| Formula | Case | Method | Remark | Energy required to remove the N atom to a free atom, with the Fermi level at midgap of amorphous HfO$_{2}$ [eV] |
|---|---|---|---|---|
| O vacancy with added N near the amorphous HfO$_{2}$/amorphous SiO$_{2}$ interface | in the amorphous HfO$_{2}$, 2.7 Å away from interface 1 | HISS | one site in one model; includes a wider rearrangement of the stack; a lower structure may be missing; not checked against measurements | 3.22 |